Simulation summary

Calculations on Y₃Li₅ (space group #38) with PBEsol yield an Y–neighbour distance averaged over the 12 closest atoms of 3.312 Å.